{"formula": "ordered Ba₀.₇₅Sr₀.₂₅O₂", "sg": "Immm", "xc": "r²SCAN", "static dielectric constant ε0": 15.8}
{"formula": "CGa₃GeN₃", "sg": "Pm", "case": "external pressure of 4.5 GPa", "xc": "GGA-PBEsol", "static dielectric constant ε0": 10.5}
{"formula": "Sc2InAuO6", "sg": "P-1", "xc": "r²SCAN", "static dielectric constant ε0": 15.6}
{"formula": "MgCa2F6", "sg": "P-31m", "case": "+3% uniaxial strain along [0001]", "xc": "GGA-PBEsol", "static dielectric constant ε0": 6.9}